First-principles data

bare Mo(110) slab, inhibitor layer of ethanol (bound by EtOH → C2H5O* + ½ H2), 1.54 nm² surface unit cell
functional: r²SCAN+rVV10
remark: this method missed its lab check on layers' densities and losses
saturation coverage, until sites run out or further molecules gain over 1.3 eV less than the first: 5.9 molecules per nm²

Re(0001) with 3.8 F per nm² on its terrace, etch step *ReF + *F → ReF2(g) (the Re is an adatom, and takes F from the terrace), 1.05 nm² cell
functional: rev-vdW-DF2//r²SCAN+rVV10
remark: not checked against measurements; the open-shell product is less sure
max_(i<j) (E$_{j}$ − E$_{i}$) along the reaction path, including desorption: 5.70 eV

a-InGaZnO$_{4}$ model prepared by cooling at 3 K/ps, O atom (bonded to 1 In, 1 Ga and 2 Zn at 1.84 to 2.20 Å), quenched structure 5, no defects
functional: LAK on r²SCAN geometries
remark: such values missed their lab check; a learned potential made the glass
oxygen-17 quadrupolar coupling C_Q: -1.99 MHz

reaction NBr$_{3}$(g) + e⁻ → NBr$_{2}$⁺(g) + Br(g) + 2e⁻
functional: CCSD(T)//ωB97X-D3(BJ)
remark: not checked against measurements
thermochemical onset at 0 K: 10.70 eV

amorphous Ga-Zn oxide (Ga:Zn = 1:1), O atom (bonded to 3 Ga; 2.60 Å from the defect) at an O vacancy holding one H (charge +1; as H on metal; the missing O was bonded to 3 Ga; nearest metals Ga at 1.7 Å, Ga at 2.0 Å, Ga at 2.7 Å, Zn at 3.2 Å and Zn at 3.2 Å)
functional: HSE06 on r²SCAN geometries
remark: such values missed their lab check; a learned potential made the glass
oxygen-17 quadrupolar coupling C_Q: 4.93 MHz

CaPt$_{2}$Ge$_{2}$ (P4/nmm, tetragonal)
functional: r²SCAN
unit-cell edge length a: 4.300 Å
length of lattice vector c: 10.157 Å

bare Cu(111) slab, reaction HfCp(NMe2)3 → C11H22HfN3* + H* (by C-H scission; HfCp(NMe2)3 = (cyclopentadienyl)tris(dimethylamido)hafnium) at a full inhibitor layer of CF3COOH (bound by CF3COOH → C2O2F3* + ½ H2; 6.1 per nm²), in-plane cell area 1.48 nm², pressure of the gas 10 Pa
functional: transition-state theory on r²SCAN+rVV10
remark: not checked against measurements; a higher saddle may lie on the way; a surface atom is drawn up, over an unknown barrier; an unconfirmed saddle; assumes that the H is carried off; the adsorbed precursor is ionized, so this holds only at about one per cell; the inhibitors move aside, over an unknown barrier; with estimated vibrations
log10(net TOF / s⁻¹) at 150 °C, without competing reactions: -24.4
log10(net TOF / s⁻¹) at 250 °C, without competing reactions: -20.2
log10(net TOF / s⁻¹) at 350 °C, without competing reactions: -17.4

tBuCOOH adsorbed on amorphous SiO2 with 4.1 Si-CH3 per nm², coverage 0.69 per nm², reacted: C6H13O2 (with CH3 from the surface, on Si)
functional: HSE06-D3//r²SCAN+rVV10
remark: not checked against measurements; one small patch, and a learned potential made the glass; other products may be lower
reactive adsorption energy relative to the gas-phase molecule (negative = exothermic): -1.06 eV

Si, substitutional boron complexed with iron at an interstitial site, charge +1, spin 2, about Cs symmetry, nucleus: Fe with 1 B at 2.17 Å and 9 Si at 2.44 to 2.87 Å, part of the defect and with the most spin
functional: DD-PBE0 on HSE06 geometries
remark: transition-metal guests' couplings missed their lab check; the orbital term is left out, and may be large
⁵⁷Fe Fermi contact coupling: -10.4 MHz
⁵⁷Fe dipolar hyperfine parameter A$_{dip}$ (A∥ = A$_{iso}$ + 2A_dip): 1.76 MHz

bare m-ZrO₂(001) with adsorbed AlCl₃, associative (non-dissociative) adsorption at 0.93 nm⁻²
functional: r²SCAN+rVV10
remark: the surface is metastable, as it has a lower form; at best metastable, as a reacted form is lower in r2SCAN+rVV10
net atoms-in-molecules (Bader) charge on the adsorbate: 0.20 e
vacuum level shift ΔE$_{vac}$ due to adsorption: 0.93 eV

gaseous CoCl2(py)⁺, quintet, cation of: dichloro(pyridine)cobalt
functional: PBE0-D3(BJ)//ωB97X-D3(BJ)
remark: the triplet is spin-contaminated, so the true gap may differ much
triplet energy relative to the quintet (without ZPE): 0.66 eV

N at the fcc Rh Σ7 (321)[$\bar{1}$11] symmetric tilt GB, Γ = 1/0.81 atoms/nm²
functional: RPBE
remark: the same calculation in r2SCAN missed its lab check
energy change on moving the solute from an interstitial site in bulk Rh to the most stable segregation site: -0.85 eV

amorphous Al$_{2}$O$_{3}$ with 7.2×10¹⁴ OH/cm², reaction Mo(CO)6 → Mo(CO)5* + CO at a full inhibitor layer of 1-octanethiol (bound by OctSH + OH* → C8H17S* + H2O; 4.5 per nm²), less one molecule per cell,, in-plane cell area 1.11 nm², pressure of the gas 10 Pa
functional: transition-state theory on HSE06-D3(BJ)//r²SCAN+rVV10
remark: not checked against measurements; from a constrained structure, not a true saddle; one patch of a glass that a learned potential made; the slab has a lower form; with estimated vibrations
lg(k/s⁻¹) for the reaction starting from the adsorbed state, 250 °C: -32.8

GeH⁻ + OH channel of dissociative attachment to GeH(OH) in the gas phase
functional: CCSD(T)//ωB97X-D3(BJ)
remark: not checked against measurements
thermochemical onset at 0 K: 3.14 eV

O-deficient, Al-doped monoclinic Hf$_{0.75}$Zr$_{0.25}$O$_{2}$ (P21/c), 12.5% of cation sites holding Al and 3.12% of O sites empty for charge neutrality, 0 GPa, Hf$_{21}$Zr$_{7}$Al$_{4}$O$_{62}$ quasirandom supercell, single configuration
functional: HSE
remark: not checked against measurements
theoretical band-gap energy (counting any defect levels): 5.57 eV

Ru(0001), with a quarter layer of O in hcp hollows (2×2), reaction H2 → H* + H* (on the surface's metal atoms), 1.01 nm² cell, gas at 10 Pa
functional: transition-state theory on optB88-vdW//r²SCAN+rVV10
remark: r2SCAN+rVV10 missed its lab check on barriers; assumes that the H is carried off
log10(net TOF / s⁻¹) at 150 °C, without competing reactions: 5.2
log10(net TOF / s⁻¹) at 250 °C, without competing reactions: 5.2
log10(net TOF / s⁻¹) at 350 °C, without competing reactions: 5.1
log10(net TOF / s⁻¹) at 450 °C, without competing reactions: 4.9